{"formula": "amorphous HfO2 film surface with an areal OH density of 6.7/nm²", "case": "reaction Ge2H6 → GeH3* + GeH3*, 1.19 nm² cell, gas at 10 Pa", "xc": "transition-state theory on r2SCAN+rVV10", "remark": "this method missed its lab check on sticking probabilities; a lower path may exist; one patch of a glass that a learned potential made; the product can fall back, so it assumes a further step that takes 1 s; with estimated vibrations", "log10 of the net rate per site in s⁻¹, ignoring competing reactions (150 °C)": -13.4, "log10 of the net rate per site in s⁻¹, ignoring competing reactions (250 °C)": -13.4, "log10 of the net rate per site in s⁻¹, ignoring competing reactions (350 °C)": -13.3, "log10 of the net rate per site in s⁻¹, ignoring competing reactions (450 °C)": -13.3}
{"formula": "amorphous SiO2 with a methylated surface, used as a model of SiOCH, having 2.8 Si-CH3 and 1.4 OH per square nanometer", "case": "reaction O-H* + TiI4 → O-TiI3* + HI at a full inhibitor layer of (dimethylamino)trimethylsilane (bound by SiMe3(NMe2) + H* → SiC3H9* + C2H7N; 0.7 per nm²), 1.45 nm² cell, gas at 10 Pa", "xc": "transition-state theory on rev-vdW-DF2//r2SCAN+rVV10", "remark": "not checked against measurements; one patch of a glass that a learned potential made; the slab may have a lower form; with estimated vibrations", "log10 of the net rate per site in s⁻¹, ignoring competing reactions (250 °C)": -5.3, "log10 of the net rate per site in s⁻¹, ignoring competing reactions (400 °C)": -4.2, "log10 of the net rate per site in s⁻¹, ignoring competing reactions (550 °C)": -3.5}